DFT-r2SCAN gives the (0 1 0) facet of Sc₂FeSi₂ (C2/m, No. 12) (top layer Sc₂FeSi₂, then Sc₂FeSi₂) a work function of 4.00 eV. r²SCAN with HSE06 band edges predicts that a Co substitutional on Cd in CdSiP₂ (cadmium silicon diphosphide) (I-42d, No. 122) has a transition level above valence band (0/-1) of 1.33 eV and a transition level below conduction band (0/-1) of 0.68 eV. r²SCAN with HSE06 band edges predicts that F on O's site in Rb2Bi2(SeO3)3F2 (Cm) (site 2a at 0.94 0 0.42) (remark: further charges may be stable) has an emission width at 300 K (hole capture at charge 0) of 0.68 eV. r²SCAN with HSE06 band edges predicts that an interstitial H atom in cubic zirconium tungstate (P2₁3, No. 198) has a unpaired electrons (charge +1) of 0.00, a unpaired electrons (charge 0) of 1 and a unpaired electrons (charge -1) of 0.00. DFT-HSE06 gives Nb on Hf's site next to a vacancy of Hf in monoclinic HfO2 (P21/c) (remark: Nb_Hf–v_Hf can rearrange into a lower defect; v_Hf(-4) may not be converged) a binding energy (positive if they attract) (Fermi level at mid-gap) of 1.41 eV. DFT-r2SCAN predicts that the (11-20) facet of CaAgP (P-62m, No. 189) (top layer Ag, then 2 Ag and, on the other side, top layer 2 Ca, then Ca) has a mean surface energy of 1.13 J/m² and a mean tensile surface stress averaged over directions of 0.6 N/m. DFT-HSE06 gives the (0 1 0) facet of BaVS₃ (barium vanadium trisulfide) (Cc, No. 9) (top layer S, then Ba, from the bulk band edges) an ionization energy of 4.96 eV. DFT-HSE06 gives the (1 0 0) facet of massicot (plumbous oxide) (top layer Pb, then O, from the bulk band edges) an ionization energy of 5.27 eV.